[CCSD(T)//ωB97X-D3(BJ)] gas-phase dissociation PH2(NHMe) → PH(NHMe) + H (remark: not checked against measurements): bond strength (BDE, 0 K) = 3.20 eV
[PBE0-D3(BJ)//ωB97X-D3(BJ)] cleavage of the GeCl3–SiH3O bond in gas-phase GeCl3(OSiH3) (remark: not checked against measurements): bond strength (BDE, 0 K) = 4.12 eV
[PBE0-D3(BJ)//ωB97X-D3(BJ)] unimolecular decomposition of SiBr3I(g) to SiBr3(g) and I(g) (remark: not checked against measurements): bond strength (BDE, 0 K) = 2.92 eV
[ωB97M-V//ωB97X-D3(BJ)] the gas-phase dissociation V(O)H2 → VH2 + O (remark: not checked against measurements; unsure, as CCSD(T) disagrees): bond strength (BDE, 0 K) = 5.98 eV
[B2GP-PLYP-D3(BJ)//ωB97X-D3(BJ)] gas-phase dissociation SnCl(OEt) → Sn(OEt) + Cl (remark: not checked against measurements): bond strength (BDE, 0 K) = 4.17 eV
[B2GP-PLYP-D3(BJ)//ωB97X-D3(BJ)] the gas-phase dissociation BMe2Br → BMe2 + Br (remark: not checked against measurements): bond strength (BDE, 0 K) = 4.50 eV
[r2SCAN-D4//ωB97X-D3(BJ)] the gas-phase dissociation Hf(vinyl)(OMe)3 → Hf(vinyl)(OMe)2 + OCH3 (remark: not checked against measurements): bond strength (BDE, 0 K) = 5.02 eV
[B2GP-PLYP-D3(BJ)//ωB97X-D3(BJ)] unimolecular decomposition of SbO2(OH)(g) to SbO(OH)(g) and O(g) (remark: not checked against measurements): bond strength (BDE, 0 K) = 2.17 eV
[r2SCAN-D4//ωB97X-D3(BJ)] gas-phase dissociation Te(OH)(OEt) → Te(OEt) + OH (remark: not checked against measurements): bond strength (BDE, 0 K) = 2.77 eV
[PBE0-D3(BJ)//ωB97X-D3(BJ)] cleavage of the Mo(CO)2–PF3 bond in gas-phase Mo(CO)2(PF3) (remark: not checked against measurements; a ground state's spin is unsure): bond strength (BDE, 0 K) = 2.49 eV
[CCSD(T)//ωB97X-D3(BJ)] unimolecular decomposition of IrHCl3(g) to IrHCl2(g) and Cl(g) (remark: not checked against measurements): bond strength (BDE, 0 K) = 2.30 eV
[PBE0-D3(BJ)//ωB97X-D3(BJ)] the gas-phase dissociation CH2FO → CH2F + O, parent molecule: fluoromethoxy radical (remark: not checked against measurements): bond strength (BDE, 0 K) = 4.42 eV
[CCSD(T)//ωB97X-D3(BJ)] gas-phase dissociation Ti(vinyl)Cl3 → Ti(vinyl)Cl2 + Cl (remark: not checked against measurements; some of this molecule's thresholds have a large triples correction): bond strength (BDE, 0 K) = 4.12 eV
[r2SCAN-D4//ωB97X-D3(BJ)] the gas-phase dissociation SnH(SiH3) → Sn(SiH3) + H (remark: not checked against measurements): bond strength (BDE, 0 K) = 2.49 eV
[CCSD(T)//ωB97X-D3(BJ)] the gas-phase dissociation GaMe2(NCO) → GaMe2 + NCO (remark: not checked against measurements): bond strength (BDE, 0 K) = 4.78 eV
[CCSD(T)//ωB97X-D3(BJ)] cleavage of the AlH2–NH3 bond in gas-phase AlH2(NH3) (remark: not checked against measurements): bond strength (BDE, 0 K) = 0.99 eV
[r2SCAN-D4//ωB97X-D3(BJ)] unimolecular decomposition of SiClI(g) to SiCl(g) and I(g) (remark: not checked against measurements): bond strength (BDE, 0 K) = 2.96 eV
[B2GP-PLYP-D3(BJ)//ωB97X-D3(BJ)] gas-phase dissociation TiCpBr → TiCp + Br (remark: not checked against measurements; a ground state's spin is unsure): bond strength (BDE, 0 K) = 4.90 eV
[r2SCAN-D4//ωB97X-D3(BJ)] the gas-phase dissociation TeMe(vinyl) → TeMe + C2H3 (remark: not checked against measurements): bond strength (BDE, 0 K) = 2.48 eV
[ωB97M-V//ωB97X-D3(BJ)] gas-phase dissociation ZnEt(OiPr) → ZnEt + OiPr (remark: not checked against measurements): bond strength (BDE, 0 K) = 3.75 eV
[r2SCAN-D4//ωB97X-D3(BJ)] the gas-phase dissociation Ga(allyl)2 → Ga(allyl) + allyl (remark: not checked against measurements): bond strength (BDE, 0 K) = 0.52 eV
[ωB97M-V//ωB97X-D3(BJ)] unimolecular decomposition of MoO2H(g) to Mo(O)H(g) and O(g) (remark: not checked against measurements): bond strength (BDE, 0 K) = 6.28 eV
[r2SCAN-D4//ωB97X-D3(BJ)] gas-phase dissociation SiEtF → SiF + C2H5 (remark: not checked against measurements): bond strength (BDE, 0 K) = 2.77 eV
[PBE0-D3(BJ)//ωB97X-D3(BJ)] gas-phase dissociation AlMe3(PMe3) → AlMe3 + PMe3 (remark: not checked against measurements): bond strength (BDE, 0 K) = 1.01 eV
[PBE0-D3(BJ)//ωB97X-D3(BJ)] the gas-phase dissociation AlMe2Et → AlMeEt + CH3 (remark: not checked against measurements): bond strength (BDE, 0 K) = 3.36 eV
[PBE0-D3(BJ)//ωB97X-D3(BJ)] gas-phase dissociation MoCl(NMe2) → MoCl + NMe2 (remark: not checked against measurements): bond strength (BDE, 0 K) = 2.92 eV
[r2SCAN-D4//ωB97X-D3(BJ)] gas-phase dissociation TiCl3(StBu) → TiCl3 + StBu (remark: not checked against measurements): bond strength (BDE, 0 K) = 2.98 eV
[ωB97M-V//ωB97X-D3(BJ)] gas-phase dissociation Ru(allyl)(cod) → Ru(allyl) + cod, cod: 1,5-cyclooctadiene (remark: not checked against measurements): bond strength (BDE, 0 K) = 2.93 eV
[CCSD(T)//ωB97X-D3(BJ)] the gas-phase dissociation RhMe3 → RhMe2 + CH3 (remark: not checked against measurements): bond strength (BDE, 0 K) = 2.55 eV
[ωB97M-V//ωB97X-D3(BJ)] cleavage of the Ta(OH)–OH bond in gas-phase Ta(OH)2 (remark: not checked against measurements; a ground state's spin is unsure): bond strength (BDE, 0 K) = 5.86 eV
[CCSD(T)//ωB97X-D3(BJ)] the gas-phase dissociation GeCl2(OH) → GeCl2 + OH (remark: not checked against measurements): bond strength (BDE, 0 K) = 2.22 eV
[B2GP-PLYP-D3(BJ)//ωB97X-D3(BJ)] gas-phase dissociation Co(MeCp) → Co + MeCp (remark: not checked against measurements): bond strength (BDE, 0 K) = 2.84 eV